SnPtS₂Te₂ (P2/m)
functional: rVV10
remark: doubtful: it relaxed to a cell whose proportions differ from the given one's by over 8%
density of states within about 0.4 eV of the Fermi level: 0.297 states/eV per atom

CuRh₂Pt (I4̄m2)
functional: DFT-r2SCAN
density: 14.15 g/cm³
mean distance to the nearest neighbour: 2.677 Å
lattice constant a: 3.802 Å
lattice constant c: 7.539 Å
mean distance from the Cu site to its 12 nearest neighbours: 2.681 Å

Sr₂Ge₄Te₅S (C2/m)
functional: DFT-PBEsol
mean electron mass: 0.13 electron masses

RuCuP (F4̄3m)
functional: DFT (LDA)
energy of formation: -0.27 eV per atom

NaRhF₆ (R3̄)
functional: DFT-PBEsol
lowest optical phonon at the zone centre (negative if imaginary): -53.83 cm⁻¹

SrMg2N2 (P-3m1), +1% biaxial strain in the (0001) plane
functional: DFT-r2SCAN
volume: 14.5 Å³ per atom

stannite copper manganese tin selenide, +2% biaxial strain parallel to (001)
functional: DFT-HSE06
volume: 24.5 Å³ per atom

Au6Bi3Te2Se (Cm), on the lattice of Au6Sb3Te2Se
functional: DFT-PBEsol
lowest optical phonon at the zone centre (negative if imaginary): 34.89 cm⁻¹

KScSe2 (R-3m)
functional: DFT-PBEsol
volume: 25.3 Å³ per atom

Zr₈Co₂NiPd (P422)
functional: EAM (force field)
remark: without LO-TO splitting
top optical phonon: 259 cm⁻¹

NbMoCr₂C₂ (P4mm)
functional: DFT-PBEsol
volume: 11.0 Å³ per atom

Pt₃Ag (P4/mmm)
functional: DFT-PBEsol
density of states within about 0.2 eV of the Fermi level: 1.438 states/eV per atom
mean Fermi velocity: 3.072 10⁵ m/s
Drude plasma energy (mean over directions): 6.358 eV
Drude plasma energy (in the basal plane): 6.969 eV
Drude plasma energy (along c): 4.912 eV
resistivity times mean free path, ρλ (mean over directions): 5.942 10⁻¹⁶ Ω m²